Computed values

- (101) surface of α-cristobalite SiO2 with a single-silanol density of 4.9 nm⁻², Si atom (in Cl4H2NSi2; bonded to N, Cl and Si, and to O of the surface) of the adsorbed product of the step O-Si(SiCl3)Cl2* + NH3 → O-Si(SiCl3)Cl(NH2)* + HCl (earlier: Si2Cl6 binds at O-H and loses Cl as HCl; SiCl3 = trichlorosilyl), adsorbate coverage of 0.61 per nm²: r2SCAN ΔSCF on r2SCAN+rVV10 geometries (remark: not checked against measurements; the product may have lower forms) BE(Si 2p3/2) − BE(Si 2p3/2, Si bonded to 3 Cl and Si in Si2Cl6 gas) -1.02 eV, initial-state contribution to the Si 2p3/2 core-level shift relative to Si bonded to 3 Cl and Si in gas-phase Si2Cl6 -0.69 eV, Si 2p3/2 final-state shift vs. Si with 3 Cl and one Si as nearest neighbors in Si2Cl6 vapor -0.33 eV
- amorphous InGaZnO4 with 6.9 OH groups/nm², Si atom (in Cl4Si2; bonded to 3 Cl and Si) of the adsorbed product of the step O-H* + O-Si(SiCl3)Cl2* → (O)2Si(SiCl3)Cl* + HCl (earlier: Si2Cl6 binds at O-H and loses Cl as HCl; SiCl3 = trichlorosilyl), adsorbate coverage of 0.86 per nm²: PBEsol ΔSCF on r2SCAN+rVV10 geometries (remark: not checked against measurements; one small patch, and a learned potential made the glass; the surface is metastable, as it has a lower form; the product may have lower forms) BE(Si 2p3/2) − BE(Si 2p3/2, Si bonded to 3 Cl and Si in Si2Cl6 gas) -1.43 eV
- uncovered (0001) face of ruthenium, Si atom (in C8H20N2Si; bonded to 2 N, and to 2 Ru of the surface) of reacted SiH2(NEt2)2 (split into C8H20N2Si (on Ru) and 2 × H (on Ru)), adsorbate coverage of 0.63 per nm²: r2SCAN ΔSCF on r2SCAN+rVV10 geometries (remark: not checked against measurements; other products may be lower) core-level Si 2p3/2 binding-energy shift (relative to Si bonded to 2 H and 2 N in gaseous SiH2(NEt2)2, after adding the adsorbate-free surface's work function) -0.81 eV, initial-state part of the Si 2p3/2 shift (relative to Si bonded to 2 H and 2 N in gaseous SiH2(NEt2)2, after adding the adsorbate-free surface's work function) 2.06 eV, final-state (screening) part of the Si 2p3/2 shift (relative to Si bonded to 2 H and 2 N in gaseous SiH2(NEt2)2, after adding the adsorbate-free surface's work function) -2.87 eV
- hydroxylated α-Al2O3(0001), with 15.3 bridging OH per nm², Si atom (bonded to 3 Cl and Si, and to O of the surface) of intact adsorbed Si2Cl6, coverage 0.73 per nm²: PBEsol ΔSCF on r2SCAN+rVV10 geometries (remark: not checked against measurements; partly dissociated, with a bond stretched by over 18%; a bond of the surface opens) BE(Si 2p3/2) − BE(Si 2p3/2, Si bonded to 3 Cl and Si in Si2Cl6 gas) -2.94 eV
- Si(100)-(2×1), with one NH2 and one H on each dimer, and every NH2 on the same side of the row, Si atom (in ClH2Si; bonded to 2 H and Cl, and to N of the surface) of reacted SiH2Cl2 (split into ClH4NSi (with NH2 from the slab, with no bond to the surface) and Cl (on Si)), coverage 0.85 per nm²: PBEsol ΔSCF on r2SCAN+rVV10 geometries (remark: not checked against measurements; other products may be lower) Si 2p3/2 binding energy shift with respect to Si bound to 2 H and 2 Cl atoms in gaseous SiH2Cl2 -2.70 eV
- (2×2)-O_fcc/Ir(111) at θ_O = 0.25, Si atom (in H4NSi3; bonded to 2 H and N, and to 2 Ir of the surface) of reacted trisilylamine (split into H4NSi3 (on Ir and O) and 5 × H (on Ir)), adsorbate coverage of 0.98 per nm²: RPBE ΔSCF on r2SCAN+rVV10 geometries (remark: not checked against measurements; other products may be lower) chemical shift of the silicon 2p3/2 binding energy relative to silicon bound to 3 H and N in SiH3(NSi2H6) vapour, after adding the work function that the surface has before adsorption -1.57 eV
- uncovered (111) face of copper, Si atom (in ISi; bonded to I, and to 3 Cu of the surface) of reacted SiI4 (split into ISi (on Cu) and 3 × I (on Cu)), adsorbate coverage of 1.14 per nm²: r2SCAN ΔSCF on r2SCAN+rVV10 geometries (remark: not checked against measurements; other products may be lower) Si 2p3/2 binding energy shift relative to Si bonded to 4 I in gas-phase SiI4, with the work function of the adsorbate-free surface added -4.58 eV, initial-state Si 2p3/2 binding energy shift (vs. Si bound to 4 I in gaseous SiI4, work function of the adsorbate-free surface added) -1.71 eV, core-hole screening part of ΔE_B(Si 2p3/2) relative to Si coordinated by 4 I in SiI4(g), with the adsorbate-free work function Φ added -2.87 eV
- uncovered (110) face of molybdenum, Si atom (in C3H9Si; bonded to 3 C, and to 3 Mo of the surface) of the adsorbed product of the step SiMe3(NMe2) → SiMe3* + NMe2*, adsorbate coverage of 0.89 per nm²: r2SCAN ΔSCF on r2SCAN+rVV10 geometries (remark: not checked against measurements; the product may have lower forms) core-level Si 2p3/2 binding-energy shift (relative to Si bonded to N and 3 C in gaseous SiMe3(NMe2), after adding the adsorbate-free surface's work function) -1.37 eV, initial-state part of the Si 2p3/2 shift (relative to Si bonded to N and 3 C in gaseous SiMe3(NMe2), after adding the adsorbate-free surface's work function) 1.39 eV, final-state (screening) part of the Si 2p3/2 shift (relative to Si bonded to N and 3 C in gaseous SiMe3(NMe2), after adding the adsorbate-free surface's work function) -2.76 eV